Computed values

## SiO2 (space group Cc), (001) facet, top layer a half-occupied layer of O, then Si, O and O, from the bulk band edges
r2SCAN results
electron affinity: 4.19 eV
measured: SiO2 (phase not stated): electron affinity = 0.9 eV

## m-HfO2, Mg_Hf-H_i complex
r2SCAN results
binding energy (positive if they attract) (Mg_Hf(-2) + H_i(+1) → Mg_Hf–H_i(-1)): 1.04 eV
binding energy (positive if they attract) (Mg_Hf(-2) + H_i(-1) → Mg_Hf–H_i(-3)): -0.26 eV